1. amorphous In-Ga-Zn oxide (In:Ga:Zn = 3:1:1), O atom (bonded to 1 In, 1 Ga and 1 Zn; 2.51 Å from the defect) at interstitial H (charge -1; as H on metal; nearest metals In at 1.8 Å, Ga at 1.9 Å, In at 2.8 Å, In at 3.0 Å and In at 3.2 Å): HSE06 on r2SCAN geometries (remark: such values missed their lab check; a learned potential made the glass; usually not the lowest form at this charge) ¹⁷O C_Q 4.75 MHz
2. baddeleyite-type HfO2, F_O–Vac_O center, charge +1, on the O site with 4 Hf at 2.14 to 2.25 Å and the O site with 3 Hf at 2.04 to 2.14 Å, atom: Hf with 5 O at 2.04 to 2.19 Å and 1 F at 2.15 Å, 2.1 Å from the defect: PBEsol ΔSCF on r2SCAN geometries (remark: such values missed their lab check, which had only other elements; the frozen core may make Hf's shifts 10 to 20% too large) Hf 4f binding energy shift with respect to the pristine bulk -0.03 eV
3. amorphous-phase In2O3, In atom (bonded to 4 O; 2.96 Å from the defect) at an O vacancy (charge +2; the missing O was bonded to 4 In; nearest metals In at 2.1 Å, In at 2.2 Å, In at 2.9 Å, In at 3.0 Å and In at 3.9 Å): LAK on r2SCAN geometries (remark: such values missed their lab check, which had only other elements; a learned potential made the glass) C_Q(¹¹⁵In) -286 MHz
4. Si52N56H16 model of Si-rich a-SiN:H with 13% hydrogen content, reaction Si-N + H2O → Si-OH + H-N of one molecule with one Si-N bond, local geometry of one bond chosen for a low-lying saddle point: length 1.78 Å, target Si attached to 3 N and 1 Si, departing N attached to 3 Si at 103° and 113° relative to the bond: rev-vdW-DF2 on r2SCAN+rVV10 geometries (remark: the same calculation in r2SCAN+rVV10 missed its lab check on reaction energies; the glass is a bond-switching model) product-state energy with the free molecule plus empty glass as the zero of energy (negative = more stable) -0.76 eV
5. gaseous AlH3(NEtMe2), name: (ethyldimethylamine)trihydridoaluminium (DMEAA): ωB97M-V without VV10//ωB97X-D3(BJ) (remark: not checked against measurements) static isotropic electronic polarizability α_iso 13.6 Å³
6. a Si vacancy near the interface of SiO2 on Si(001) under 1.5% biaxial tension, 7.6 Å into the Si from interface 1, at a site bonded to 4 Si: TASK (remark: one site in one model; shallow levels aren't counted) preferred charge state for a Fermi level at the Si valence-band edge 0.00 e, charge state of lowest formation energy at the Si conduction band minimum -1 e
7. β-Si3N4 (P63/m), Fe on Si's site, charge -2, spin 2, about Cs symmetry, nucleus: N with 2 Si at 1.66 Å and 1 Fe at 1.97 Å, 1.97 Å from the atom with the most spin: PBEsol on HSE06 geometries (remark: the sign means little, as η is near 1) ¹⁴N quadrupole coupling constant e²qQ/h -1.41 MHz
8. zincblende BN, F_i center, most stable configuration on the diffusion path: PBEsol (remark: depends on the cell's size; not checked against measurements) triply degenerate eigenvalue of the elastic dipole tensor (q = -1, EF = Ev, > 0 for dilatation of the crystal) 28.3 eV
9. In in place of one Ru atom in the top plane of the Ru(10-10) surface: RPBE on rescaled rev-vdW-DF2 geometries (remark: the same calculation in rev-vdW-DF2 missed its lab check on pure metals) substitutional impurity formation energy (μ_In set by gaseous InH3 minus 3/2 H2, μ_Ru by bulk solid Ru) -2.95 eV, solute segregation energy (zero at the corresponding site 4.6 Å deep, negative where this site is more stable) -2.38 eV
10. aqueous cleavage of the Si-O bond of Si(OSi(OH)3)(OH)2-OSi(OH)3 (a cluster model of SiO2) by F⁻, associative attack at 1 molar etchant, with 3 more water molecules included explicitly: PBE0-D3(BJ)/SMD//B3LYP-D4 (remark: this method missed its lab check) Gibbs free energy of association of the separated reactants into the reactant complex at 25 °C -19.9 kJ/mol, ΔG of TS1 for Si-F bond formation at 25 °C with respect to the separate reactants 30.6 kJ/mol, Gibbs free energy of the intermediate (adduct) relative to the separated reactants at 25 °C 8.7 kJ/mol, Gibbs free energy of TS2 (Si–O bond cleavage) relative to the separated reactants at 25 °C 43.3 kJ/mol, Gibbs energy ΔG of the post-reactive complex relative to the reactants at infinite separation (25 °C) 4.5 kJ/mol
11. Al3Pt2 (#164), 0.2 at% Al above stoichiometry: RPBE + transition-state theory with r2SCAN vibrations (remark: the same calculation in r2SCAN missed its lab check on diffusion in compounds; a lower path may exist) Ea(Al, ⊥ c, 300 °C) for net transport, non-tracer 1.65 eV, log10 D of Al (D in cm²/s, net transport, not tracer) at 100 °C, perpendicular to the c axis -24.7, log10 D of Al (D in cm²/s, net transport, not tracer) at 300 °C, perpendicular to the c axis -16.9, log10 D of Al (D in cm²/s, net transport, not tracer) at 400 °C, perpendicular to the c axis -14.8
12. amorphous-phase InGaZnO4, O atom (bonded to 2 Ga and 1 Zn; to 1 In, 2 Ga and 1 Zn without the defect; 2.62 Å from the defect) at an O vacancy (charge 0; the missing O was bonded to 2 Ga and 1 Zn; nearest metals Ga at 2.3 Å, Zn at 2.7 Å, Ga at 3.1 Å, Ga at 3.2 Å and Zn at 3.5 Å): r2SCAN (remark: not checked against measurements; a learned potential made the glass; includes a lasting rearrangement of the glass; with the core hole its sign may differ) ΔEB(O 1s, initial state) with respect to the pristine-film O average -0.06 eV, O 1s binding energy shift in the initial-state approximation, relative to the same atom without the defect 0.02 eV
13. short-circuited metal-ferroelectric-metal capacitor of P4mm PbTiO3(001) with RuO2-terminated SrRuO3(001) as the metal, 9 cation planes thick, ending in PbO, cubic perovskite SrRuO3 strained to fit the film, abrupt single-domain model, at the interface that the polarization points away from: r2SCAN+rVV10 (remark: not checked against measurements) surface density of contacts between the film's O and the electrode's Ru 6.6 per nm², shortest O(film)–Ru(electrode) distance 1.99 Å, mean contact distance d(O_film–Ru_electrode) 1.99 Å, surface density of contacts between the film's Pb and the electrode's Ru 26.6 per nm², shortest Pb(film)–Ru(electrode) distance 3.47 Å, mean contact distance d(Pb_film–Ru_electrode) 3.47 Å
14. Σ99 (557)[1-10] symmetric tilt grain boundary in rock-salt TiN: RPBE (remark: not checked against measurements) grain boundary energy 2.100 J m⁻²
15. SnAgY (#186), r²SCAN geometry: r2SCAN+SOC a-axis ρ₀λ figure of merit in the constant-mean-free-path approximation 69.0 ×10⁻¹⁶ Ω m², ρ₀λ product along c (constant mean free path approximation) 147 ×10⁻¹⁶ Ω m², ρ0λ from the directionally averaged conductivity in the constant-mean-free-path approximation 83.9 ×10⁻¹⁶ Ω m²
16. SiI2(a) → SiI(a) + I(a) on Si-terminated C54-TiSi2(111) with 17.6 atoms/nm² of predeposited Si, surface cell area 1.36 nm²: r2SCAN+rVV10//rev-vdW-DF2 (remark: the same calculation in rev-vdW-DF2 missed its lab check on clean surfaces' barriers; the layer has a lower arrangement that the search missed; the surface itself rearranges; the layer rearranges into a lower form than its reference; the search may have missed a lower arrangement of the layer) transition-state energy relative to the gas-phase reactant -2.74 eV
17. the gas-phase reaction Ir(hfac)(CO)2 → Ir(hfac)(CO) + CO, hfac: hexafluoroacetylacetonato: a collision-limit estimate on CCSD(T)//PBE0-D3(BJ) (remark: not checked against measurements) log10 of an upper bound on the high-pressure rate constant in s⁻¹ at 200 °C -13.0, log10 of an upper bound on the high-pressure rate constant in s⁻¹ at 300 °C -7.5, log10 of an upper bound on the high-pressure rate constant in s⁻¹ at 400 °C -3.7
18. hydroxylated α-Al2O3(0001), with 15.3 bridging OH per nm², reaction O-H* + O-Co(C5H5)* → (O)2Co* + CpH (later ligand exchange; following O-H* + CoCp2 → O-Co(C5H5)* + CpH; the grafted Co is bonded to one O and two OH of the surface), 1.37 nm² cell: rev-vdW-DF2//r2SCAN+rVV10 (remark: r2SCAN+rVV10 missed its lab check on barriers; a spin crossing wasn't calculated; the reference surface isn't in its lowest form; the surface rearranged as it relaxed) reaction barrier referenced to the starting point of the path 1.26 eV, reverse reaction barrier relative to the adsorbed product state 0.63 eV, overall activation energy, largest rise from any state to a later one, with desorption included 2.59 eV
19. dissociative ionization of gaseous GeCl2(C2H4) to GeCl2⁺ + C2H4 + 2e⁻ by electron impact: PBE0-D3(BJ)//ωB97X-D3(BJ) (remark: not checked against measurements) thermochemical threshold at 0 K 10.35 eV
20. reaction Ir(MeCp)(cod)* → Ir(cod)* + (MeCp)* on Ir(211), cod: 1,5-cyclooctadiene: rev-vdW-DF2 TS Ir···C distance (bond cleavage) 2.56 Å, TS imaginary mode frequency with a frozen slab (absolute value) 69 cm^-1, net adsorbate charge at the transition state from Bader analysis -0.18 e, zero-point vibrational energy correction to the forward reaction barrier -0.05 eV
21. 4H-SiC (P63mc) doped with bismuth to 1.3×10²¹ cm⁻³ (2.78% of the silicon sites), periodic supercell, dopant charge state q = 0, k site next to 4 C, undoped r2SCAN cell parameters, site point group 3m, SOC not included: HSE06 on r2SCAN geometries (remark: not checked against measurements; another form is close in energy, and other methods may prefer it; its carriers are neither clearly free nor bound) calculated bandgap shift upon doping, measured between the host-like band edges -0.151 eV
22. a shorted capacitor of wurtzite Al0.67Sc0.33N (0001) between Pt(111) electrodes, 6 cation planes thick, ordered alloy with zigzag chains of the rarer cation, fcc Pt strained to fit the film, abrupt single-domain model: r2SCAN+rVV10 (remark: not checked against measurements; the film is so thin that its interfaces distort its middle) zero-field out-of-plane polarisation of the structure at the film centre, referenced to the layered hexagonal structure 109.1 μC/cm2, electric displacement field at the center of the film 110.0 μC/cm2, strain normal to the interface at the film's mid-thickness, taking bulk with the same in-plane lattice as zero 0.2 %
23. the gas-phase dissociative electron attachment e⁻ + GeF2Cl2 → GeF2Cl + Cl⁻: CCSD(T)//ωB97X-D3(BJ) (remark: not checked against measurements) thermochemical threshold at 0 K 0.48 eV
24. wurtzite GaN containing 25 at.% scandium relative to total cations, (0001) film, -3% epitaxial strain, one Ga36Sc12N48 SQS supercell: r2SCAN+rVV10 (remark: not checked against measurements) k_t² 1.5 %
25. two-atom system of uncharged Co and La in free space, lowest-energy electronic solution found, classical scattering integral over the repulsive part of the pair potential, energy as ECM: scalar-relativistic r2SCAN (remark: not checked against measurements) diffusion cross-section Q⁽¹⁾ at E = 100 eV 3.95 Å², diffusion cross-section Q⁽¹⁾ at E = 300 eV 2.64 Å², diffusion cross-section Q⁽¹⁾ at E = 1000 eV 1.53 Å², diffusion cross-section Q⁽¹⁾ at E = 3000 eV 0.816 Å²
26. gas-phase reaction Al(EtCp)Cl2 → AlHCl2 + cyclo[C(CHCH3)CHCHCHCH]: RPBE//PBE0-D3(BJ) (remark: not checked against measurements) reaction enthalpy at 298 K 124.5 kJ/mol
27. α-quartz SiO2 (P3221), C on Si's site next to a vacancy of O, charge +1, spin 1/2, about C1 symmetry, nucleus: O with 1 C at 1.28 Å and 1 Si at 1.71 Å, 3.62 Å from the atom with the most spin: r2SCAN on HSE06 geometries (remark: this charge is never the stable one; in a test radical the isotropic part was over 25% off the all-electron value) ¹⁷O Fermi contact term -6.90 MHz, ¹⁷O anisotropic hfi parameter (A∥ − a)/2 -1.28 MHz
28. Cu at the Σ5 (310)[001] symmetric tilt grain boundary in bcc Mo, one solute atom per 0.78 nm²: RPBE (remark: the same calculation in r2SCAN missed its lab check) min E_seg vs. substitutional solute in bulk Mo (E_seg < 0: segregation favored) -0.47 eV
29. monoclinic ZrO2 (P21/c), epitaxial constraint: polar phase (001), biaxial strain -1%, orientation chosen by lowest energy for this phase: RPA@r2SCAN on r2SCAN+rVV10 geometries (remark: not checked against measurements) ΔE vs. polar Pca21 film -30.2 meV per formula unit
30. LaRh2P2 (P4/nmm), r2SCAN structure: r2SCAN Fermi velocity averaged over the Fermi surface 4.13 ×10⁵ m/s
31. gas-phase dissociative electron attachment e⁻ + GaMe2I → GaMe2 + I⁻: B2GP-PLYP-D3(BJ)//ωB97X-D3(BJ) (remark: not checked against measurements) thermochemical threshold at 0 K 0.56 eV
32. disordered RuO2 adlayer on Ru(0001) with surface OH coverage of 3.8 per nm² (model of native RuOx on Ru), reaction Ru(tmm)(CO)3 → C7H5O3Ru* + H* (by C-H scission; Ru(tmm)(CO)3 = tricarbonyl(trimethylenemethane)ruthenium), 1.57 nm² supercell: RPBE//r2SCAN+rVV10 (remark: r2SCAN+rVV10 missed its lab check on barriers; its electronic state is in doubt; one patch of a glass that a learned potential made) transition-state energy relative to the separated reactants 2.33 eV